{"compound": "amorphous InGaZnO₄ cooled from the melt at 270 K/ps", "system": "O atom (bonded to 2 Ga and 1 Zn; 2.78 Å from the defect) at an O vacancy holding one H (charge +1; as H on metal; the missing O was bonded to 1 Ga and 3 Zn; nearest metals Ga at 1.8 Å, Zn at 2.1 Å, Zn at 2.3 Å, Zn at 2.8 Å and Zn at 2.9 Å)", "method": "DFT-r2SCAN", "remark": "such values missed their lab check; a learned potential made the glass", "oxygen-17 quadrupolar coupling C_Q [MHz]": 4.56, "quadrupole asymmetry parameter η": 0.75}
{"compound": "amorphous SiO2 with 2.1 OSiMe3 and 2.1 OH per nm²", "system": "surface Si atom (bonded to O and 3 C; 1.4 Å below the surface's top heavy atom; one of 3 alike)", "method": "HSE06 ΔSCF on r²SCAN+rVV10 geometries", "remark": "its lab check passed, but had no case like this; one small patch, and a learned potential made the glass; the surface is metastable, as it has a lower form", "Si 2p3/2 binding energy (referenced to the vacuum level, calibrated to one measured line) [eV]": 105.91, "ΔEB(Si 2p3/2) relative to the substrate line [eV]": -2.51}